When Mn₂Ni₉Ge (space group #123) is calculated with r2SCAN, the width of the energy range where the principal components of Re ε differ in sign is 0.00 eV and the interband ε2 averaged over 800–2500 nm is 36. When W₃Al₂Si₄ (space group #5) is calculated with r2SCAN, the calculated electronic band gap Eg with SOC included is 0.00 eV. We ran r2SCAN on CrFe5Ni6 (space group C2/m) and found that its principal EFG component Vzz at the Cr site is -0.99 ×10²¹ V/m², its quadrupole asymmetry parameter for chromium is 0.79, its Cr quadrupolar coupling magnitude is 3.60 MHz and its highest NQR transition frequency for Cr is 1.98 MHz. We ran r2SCAN on Ba₂Fe₂O₅ (space group #15) and found that its Néel temperature is 621 K, its mean-field ordering temperature is 1200 K, its paramagnetic Curie–Weiss temperature is -1180 K, its energy span of the magnon dispersion is 135 meV, its maximum spin wave speed c_max is 48 km s⁻¹ and its minimum spin-wave velocity is 29 km s⁻¹. When Y₃Ir₇Zn₂ (space group #166) is calculated with r2SCAN, the intraband plasma frequency is 2.33 eV, the Fermi-surface rms average of vF is 2.37 ×10⁵ m/s, the λ × ρ0 is 23.2 ×10⁻¹⁶ Ω m², the ωp,min is 1.87 eV, the largest principal plasma frequency is 2.52 eV and the resistivity–mean free path product along the best axis is 19.3 ×10⁻¹⁶ Ω m². We ran r²SCAN+rVV10 on NH₄InI₃ (space group #25) and found that its principal EFG component Vzz at the N site is -0.59 ×10²¹ V/m², its quadrupole asymmetry parameter for nitrogen is 0.93, its N quadrupolar coupling magnitude is 0.291 MHz, its highest NQR transition frequency for N is 0.286 MHz, its principal EFG component Vzz at the In site is 2.45 ×10²¹ V/m² and its quadrupole asymmetry parameter for indium is 0.15. When Rb₂FeSe₃ (space group #63) is calculated with r²SCAN+rVV10, the total magnetic moment per atom is 0.0 μ_B/atom. We ran r2SCAN on La3Mg2SbO9 (space group P21/c) and found that its occupation n_5d per La atom is 1.2, its VBM-referenced center of mass of the occupied La 5d partial DOS is -2.33 eV, its occupation n_4f per La atom is 0.2, its VBM-referenced center of mass of the occupied La 4f partial DOS is -1.46 eV, its occupation n_5s per Sb atom is 0.7 and its VBM-referenced center of mass of the occupied Sb 5s partial DOS is -7.84 eV. We ran r2SCAN on Eu₂CdZnGe₂ (space group #156) and found that its volume is 24 Å^3/atom. When Li₂AgUCl₈ (space group #2) is calculated with HSE06, the calculated bandgap energy is 2.1 eV. We ran r²SCAN+rVV10 shifted to the HSE06 gap on C₂₀H₂₂MnN₁₂O₄ (space group #2) and found that its n(0) is 1.75, its electronic part of the relative permittivity (εel) is 3.06, its n(589 nm) is 1.79, its double refraction at long wavelengths is 0.451, its birefringence at a wavelength of 589 nm is 0.499 and its Vd is 28. When Hg₂(HF₂)F₃ (space group #63) is calculated with r2SCAN, the occupation n_5d per Hg atom is 9.9, the VBM-referenced center of mass of the occupied Hg 5d partial DOS is -4.02 eV, the occupation n_1s per H atom is 0.2, the VBM-referenced center of mass of the occupied H 1s partial DOS is -7.37 eV, the occupation n_2p per F atom is 5.7 and the VBM-referenced center of mass of the occupied F 2p partial DOS is -2.85 eV. We ran r2SCAN on Zr₂FeAg (space group #123) and found that its intraband plasma frequency is 4.13 eV, its Fermi-surface rms average of vF is 3.76 ×10⁵ m/s, its λ × ρ0 is 11.5 ×10⁻¹⁶ Ω m², its ωp,min is 3.31 eV, its largest principal plasma frequency is 4.48 eV and its resistivity–mean free path product along the best axis is 10.0 ×10⁻¹⁶ Ω m². When K₂YHfS₄ (space group #10) is calculated with r2SCAN, the real part of the dielectric function at 633 nm is 4.0 and the ε2 at 633 nm is 0.22. When Rb12PuO7 (space group R-3) is calculated with r²SCAN+rVV10, the total magnetic moment per atom is 0.0 μ_B/atom. When Nb6VZn (space group I4/mmm) is calculated with r2SCAN, the N(EF) is 1.03 per eV per atom.